r2SCAN run on Ru self-diffusion along the coincidence interface of Ru(0001) with Al-terminated α-Al2O3(0001), matched at 3:1 surface cells, rotated by 30°, Al2O3 strained by -1.6% and -1.6% (remark: this method missed its lab check; an idealized interface; the cell's two interfaces act on each other across the thin layer) finished: migration barrier of the Ru self-interstitial (along [2-1-10]) = 1.51 eV, migration barrier of the Ru self-interstitial (along [01-10]) = 1.51 eV